We ran DFT (LDA) on a 2D sheet of Hf<sub>2</sub>TiTe<sub>6</sub> (C2/m) (1-layer) and found that its density of states within about 0.2 eV of the Fermi level is 0.358 states/eV per atom.

We ran rev-vdW-DF2 on the (10-10) surface of Ti2Ru3Ga (P-3m1) (7.4 Å film) and found that its work function is 4.4 eV.

When the (110) surface plane of Ti<sub>8</sub>ZnSb<sub>2</sub> (C2/m) (d<sub>slab</sub> = 7.8 Å) is calculated with DFT (LDA), the density of states within about 0.2 eV of the Fermi level is 1.424 states/eV per atom.

We ran DFT (LDA) on a Pt-on-Sn substitution in ZrSnS<sub>2</sub>Se<sub>2</sub> (C2/m) (1 in every 6 substituted) (remark: doubtful: it includes the strain energy of another functional's geometry) and found that its substitution energy is 0.1 eV.